{"compound": "a shorted capacitor of polar (Pca21) Hf0.5Zr0.5O2 (001) between NiO2-ended LaNiO3(001) electrodes", "system": "8 cation planes thick, ordered alloy, cubic perovskite LaNiO3 strained to fit the film, abrupt single-domain model, polarization counted from cubic fluorite, at the interface that the polarization points away from", "method": "r2SCAN+rVV10", "remark": "not checked against measurements; the electrode is strained by up to 6.2%; an electrode reconstructed", "surface density of contacts between the film's Hf and the electrode's Ni [per nm²]": 7.6, "smallest interatomic separation between film-side Hf and electrode-side Ni [Å]": 3.14, "mean separation of film Hf and electrode Ni atoms in contact across the interface [Å]": 3.36}